Simulation summary

Q: What does r2SCAN meta-GGA give for magnesium diffusion along the (001) Σ5 twist boundary in fcc Cu (remark: this method missed its lab check)?
A: The segregation energy relative to the most stable site in bulk Cu (negative = favourable) is -0.47 eV.